Simulation summary

Crystal, Case, Method, Remark, Result
AsH₃ on free-standing monolayer MoS₂ with 1/16 of the top-layer S atoms removed, "non-dissociative adsorption, θ = 0.72 nm⁻²", RPBE-D3//r2SCAN+rVV10, not checked against measurements, adsorption energy E_ads (negative = exothermic) -0.32 eV
InMe3 adsorbed on bare amorphous HfO2, "non-dissociative adsorption, θ = 0.84 nm⁻²", rev-vdW-DF2//r2SCAN+rVV10, "not checked against measurements; one small patch, and a learned potential made the glass; at best metastable, as a reacted form is lower in r2SCAN+rVV10", adsorption energy E_ads (negative = exothermic) -1.34 eV
SiHCl3 adsorbed on Si-terminated IrSi(011) (axes b < a < c) precovered with 3.8 PF3 per nm², simulation cell of 1.57 nm² in the surface plane, RPBE//rev-vdW-DF2, the same calculation in rev-vdW-DF2 missed its lab check on clean surfaces, E_ads (negative if bound) 0.20 eV; coverage-induced change in adsorption energy from the clean surface (positive if weaker) -0.05 eV
"W(CO)6 adsorbed on fluorinated bixbyite Y2O3(111), with 3.1 bridging F per nm²", "coverage 0.52 per nm², intact", HSE06-D3//r2SCAN+rVV10, not checked against measurements, adsorption energy E_ads (negative = exothermic) -1.38 eV
CH₂CHCHCO on Al/Ru-terminated RuAl(110), -, optB88-vdW//rev-vdW-DF2, the same calculation in rev-vdW-DF2 missed its lab check, "E_ads (negative if bound) -2.66 eV; ΔE_form with CH₄, H₂O and H₂ gases as the energy reference 3.65 eV"
clean Si-Co-Si trilayer-terminated CoSi₂(111) with adsorbed RuO₄, "non-dissociative adsorption, θ = 0.91 nm⁻²", vdW-DF2, "not checked against measurements; may include a relaxation of the slab itself; partly dissociated, with a bond stretched by over 18%; at best metastable, as a reacted form is lower in r2SCAN+rVV10; a bond of the surface opens", adsorption energy E_ads (negative = exothermic) -5.95 eV
CH₄ on fluorinated anatase TiO₂(001) (4.7 terminal F/nm²), "non-dissociative adsorption, θ = 0.78 nm⁻²", r2SCAN+rVV10, not checked against measurements; the real surface's reconstruction is left out, adsorption energy E_ads (negative = exothermic) -0.17 eV
NiCl2 adsorbed on Ni-terminated δ-Ni2Si(100) (axes b < a < c) precovered with 22.9 Ni per nm², simulation cell of 1.05 nm² in the surface plane, rev-vdW-DF2, this method missed its lab check on clean surfaces; a bond is so stretched that an adsorbate may be little more than its pieces; an adsorbed state may be short-lived; it may split as it lands, E_ads (negative if bound) -4.22 eV; coverage-induced change in adsorption energy from the clean surface (positive if weaker) -0.34 eV
adsorbed CH₃I on Ni–Si-terminated NiSi(010) (lattice constants ordered b < a < c), -, rev-vdW-DF2, this method missed its lab check, "E_ads (negative if bound) -0.67 eV; ΔE_form with CH₄, HI and H₂ gases as the energy reference -0.01 eV"
H₂O on CH₂CHCHCH₂-precovered Mo(110) (1.8 CH₂CHCHCH₂/nm²), simulation cell of 1.12 nm² in the surface plane, RPBE//rev-vdW-DF2, the same calculation in rev-vdW-DF2 missed its lab check on clean surfaces; the layer has a lower arrangement that the search missed, E_ads (negative if bound) -0.16 eV; coverage-induced change in adsorption energy from the clean surface (positive if weaker) 0.13 eV
HCN on Al/Co-terminated CoAl(110) in the presence of preadsorbed iodine (2.2 × 10¹⁴ atoms/cm²), simulation cell of 0.91 nm² in the surface plane, rev-vdW-DF2, this method missed its lab check on clean surfaces, E_ads (negative if bound) -2.35 eV; coverage-induced change in adsorption energy from the clean surface (positive if weaker) -0.06 eV
"Hf(OiPr)4 adsorbed on Si0.5Ge0.5(100)-(2×1), with one H on each dimer atom", "coverage 0.41 per nm², intact", HSE06-D3//r2SCAN+rVV10, "not checked against measurements; one random arrangement of the alloy; counts from the monomer, though the vapour can be largely dimers; at best metastable, as a reacted form is lower in r2SCAN+rVV10", adsorption energy E_ads (negative = exothermic) -0.97 eV
"Si(OEt)4 adsorbed on Ge(100)-(2×1), with one OH and one H on each dimer, and every OH on the same side of the row", "non-dissociative adsorption, θ = 0.78 nm⁻²", RPBE-D3//r2SCAN+rVV10, not checked against measurements, adsorption energy E_ads (negative = exothermic) -0.92 eV
adsorbed SiHCl₃ on the Si-terminated tetragonal-phase MoSi₂(112) slab with a preadsorbed N(CH₃)₂ coverage of 4.0 nm⁻², simulation cell of 1.24 nm² in the surface plane, rev-vdW-DF2, this method missed its lab check on clean surfaces, E_ads (negative if bound) -0.31 eV; coverage-induced change in adsorption energy from the clean surface (positive if weaker) 0.09 eV
BH3 adsorbed on Ru(0001) precovered with 11.8 O per nm², 1.02 nm² cell, RPBE//rev-vdW-DF2, the same calculation in rev-vdW-DF2 missed its lab check on clean surfaces, E_ads (negative if bound) -0.79 eV; coverage-induced change in adsorption energy from the clean surface (positive if weaker) 1.58 eV
RhCl(PF₃)₂ on CO-precovered Rh(211) (7.3 CO/nm²), simulation cell of 1.78 nm² in the surface plane, r2SCAN+rVV10//rev-vdW-DF2, the same calculation in rev-vdW-DF2 missed its lab check on clean surfaces; it may split as it lands; the slab's lower magnetic state isn't used, E_ads (negative if bound) -3.79 eV